Niobium impurity atoms dissolved in HfC in No. 225 (chemical-potential range limited by precipitation of the pure elements or by vacancies forming spontaneously, without other compounds as competing phases) was studied in PBEsol on r2SCAN geometries (remark: not checked against measurements), where its equilibrium activation energy of diffusion as an interstitial, from its most stable site (Hf-rich) equals 11.51 eV and its equilibrium activation energy of diffusion as an interstitial, from its most stable site (C-rich) equals 12.73 eV.
Within PBEsol on r2SCAN geometries, iridium impurity atoms dissolved in NiSi in No. 62 (chemical-potential range limited by precipitation of the pure elements or by vacancies forming spontaneously, without other compounds as competing phases) (remark: not checked against measurements) is found to have an equilibrium activation energy of diffusion as an interstitial, from its most stable site (Ni-rich) of 3.84 eV and an equilibrium activation energy of diffusion as an interstitial, from its most stable site (Si-rich) of 5.02 eV.
Within PBEsol on r2SCAN geometries, iron impurity atoms dissolved in IrO2 in No. 136 (chemical-potential range limited by precipitation of the pure elements or by vacancies forming spontaneously, without other compounds as competing phases) (remark: not checked against measurements) is found to have an equilibrium activation energy of diffusion as an interstitial, from its most stable site (Ir-rich) of 3.80 eV and an equilibrium activation energy of diffusion as an interstitial, from its most stable site (O-rich) of 6.46 eV.
Within PBEsol on r2SCAN geometries, gold impurity atoms dissolved in TiB2 in No. 191 (chemical-potential range limited by precipitation of the pure elements or by vacancies forming spontaneously, without other compounds as competing phases) (remark: not checked against measurements; may not be converged with the cell's size; this route is in doubt) is found to have an equilibrium activation energy of diffusion as an interstitial, from its most stable site (Ti-rich) of 8.96 eV and an equilibrium activation energy of diffusion as an interstitial, from its most stable site (B-rich) of 10.00 eV.
Iridium impurity atoms dissolved in NbC in No. 225 (chemical-potential range limited by precipitation of the pure elements or by vacancies forming spontaneously, without other compounds as competing phases) was studied in optB86b-vdW on r2SCAN geometries (remark: not checked against measurements; this route is in doubt), where its equilibrium activation energy of diffusion as an interstitial, from its most stable site (Nb-rich) equals 6.93 eV and its equilibrium activation energy of diffusion as an interstitial, from its most stable site (C-rich) equals 7.06 eV.
Palladium impurity atoms dissolved in TiSi in No. 62 (chemical-potential range limited by precipitation of the pure elements or by vacancies forming spontaneously, without other compounds as competing phases) was studied in optB86b-vdW on r2SCAN geometries (remark: not checked against measurements), where its equilibrium activation energy of diffusion as an interstitial, from its most stable site (Ti-rich) equals 4.94 eV and its equilibrium activation energy of diffusion as an interstitial, from its most stable site (Si-rich) equals 4.24 eV.
Tin impurity atoms dissolved in TaC in No. 225 (chemical-potential range limited by precipitation of the pure elements or by vacancies forming spontaneously, without other compounds as competing phases) was studied in optB86b-vdW on r2SCAN geometries (remark: not checked against measurements), where its equilibrium activation energy of diffusion as an interstitial, from its most stable site (Ta-rich) equals 11.90 eV and its equilibrium activation energy of diffusion as an interstitial, from its most stable site (C-rich) equals 12.49 eV.
Dissolved Fe in WC in P-6m2 (rich limits set by the pure elements or spontaneous vacancies, ignoring other compounds) was studied in PBEsol on r2SCAN geometries (remark: not checked against measurements), where its equilibrium activation energy of diffusion as an interstitial, from its most stable site (W-rich) equals 6.72 eV and its equilibrium activation energy of diffusion as an interstitial, from its most stable site (C-rich) equals 7.21 eV.
Within optB86b-vdW on r2SCAN geometries, iron impurity atoms dissolved in Ta4N5 in No. 87 (chemical-potential range limited by precipitation of the pure elements or by vacancies forming spontaneously, without other compounds as competing phases) (remark: not checked against measurements; this route is in doubt) is found to have an equilibrium activation energy of diffusion as an interstitial, from its most stable site (Ta-rich) of 5.39 eV and an equilibrium activation energy of diffusion as an interstitial, from its most stable site (N-rich) of 6.17 eV.
Within r2SCAN, chromium impurity atoms dissolved in Ni2Si in No. 62 (chemical-potential range limited by precipitation of the pure elements or by vacancies forming spontaneously, without other compounds as competing phases) (remark: not checked against measurements) is found to have an equilibrium activation energy of diffusion as an interstitial, from its most stable site (Ni-rich) of 4.69 eV and an equilibrium activation energy of diffusion as an interstitial, from its most stable site (Si-rich) of 5.03 eV.
Within RPBE on r2SCAN geometries, vanadium impurity atoms dissolved in TiN in No. 225 (chemical-potential range limited by precipitation of the pure elements or by vacancies forming spontaneously, without other compounds as competing phases) (remark: not checked against measurements) is found to have an equilibrium activation energy of diffusion as an interstitial, from its most stable site (Ti-rich) of 7.50 eV and an equilibrium activation energy of diffusion as an interstitial, from its most stable site (N-rich) of 9.27 eV.
Cobalt impurity atoms dissolved in Mo3Si in No. 223 (chemical-potential range limited by precipitation of the pure elements or by vacancies forming spontaneously, without other compounds as competing phases) was studied in RPBE on r2SCAN geometries (remark: not checked against measurements), where its equilibrium activation energy of diffusion as an interstitial, from its most stable site (Mo-rich) equals 4.81 eV and its equilibrium activation energy of diffusion as an interstitial, from its most stable site (Si-rich) equals 4.37 eV.